r²SCAN on HSE06 geometries run on wurtzite GaN in P63mc, beryllium–indium defect pair (Be_Ga–In_Ga), charge 0, spin 1/2, about C1 symmetry, nucleus: Ga with 4 N at 1.91 to 1.94 Å, 1.94 Å from the atom with the most spin finished: C_Q(⁶⁹Ga) = 12.0 MHz, local spin population from Voronoi analysis = -0.006 electrons